First-principles data

CsAlSeTe (Fmmm), +3% uniaxial strain along [010]
functional: PET-MAD-S 1.6 (machine-learned potential)
energy relative to the unstrained cell: 1.881 meV/atom
uniaxial stress, positive in tension: 0.565 GPa

Sr2TiNbO6 (P4/mmm, no. 123), (001)-plane biaxial strain: -1%
functional: RPBE
energy relative to the unstrained cell: 3.016 meV/atom
mean in-plane stress, positive in tension: -3.704 GPa

SnZr2CGe2 (I-4m2), -3% biaxial strain in the (001) plane
functional: DFT (PBEsol)
remark: doubtful
energy relative to the unstrained cell: 8.109 meV/atom

ordered Hf0.2Zr0.8O2 (I4/m, no. 87), (100)-plane biaxial strain: +1%
functional: r2SCAN meta-GGA
energy relative to the unstrained cell: 3.455 meV/atom
mean in-plane stress, positive in tension: 4.979 GPa

WZrS3Se (P3m1, no. 156), (0001)-plane biaxial strain: +2.4%
functional: PBE+D3(BJ)
energy relative to the unstrained cell: 15.14 meV/atom
mean in-plane stress, positive in tension: 4.939 GPa

ZrTi2N3 (P2/m, no. 10), ε_[010] = -1.2%, uniaxial
functional: PET-OMAD-S (machine-learned potential)
energy relative to the unstrained cell: 1.423 meV/atom
uniaxial stress, positive in tension: -3.834 GPa

ordered Sc0.5In0.5N (P4/mmm, no. 123), uniaxial strain ∥ [100]: -1.5%, transverse dimensions constant
functional: PET-MAD-S 1.6 (machine-learned potential)
energy relative to the unstrained cell: 3.391 meV/atom
uniaxial stress, positive in tension: -6.127 GPa

α-TiNBr (Pmmn), +1.5% biaxial strain in the (001) plane
functional: r2SCAN+rVV10
energy relative to the unstrained cell: 5.897 meV/atom
mean in-plane stress, positive in tension: 3.523 GPa

SnSi7C8 (R3m), +1% biaxial strain in the (0001) plane, other dimensions held
functional: PET-OMat-S+D3(BJ) (machine-learned potential)
energy relative to the unstrained cell: 3.470 meV/atom
mean in-plane stress, positive in tension: 5.019 GPa

thenardite (anhydrous sodium sulfate), (001)-plane biaxial strain: -1.5%
functional: DFT (PBEsol)
energy relative to the unstrained cell: 1.843 meV/atom
mean in-plane stress, positive in tension: -1.481 GPa

rock-salt NaCl (Fm-3m, no. 225), ε_[111] = +3%, uniaxial
functional: DFT (PBEsol)
energy relative to the unstrained cell: 1.629 meV/atom
uniaxial stress, positive in tension: 0.985 GPa

HfNiSi (F-43m), -3% biaxial strain in the (001) plane
functional: SevenNet-0 (machine-learned potential)
energy relative to the unstrained cell: 21.77 meV/atom
mean in-plane stress, positive in tension: -7.370 GPa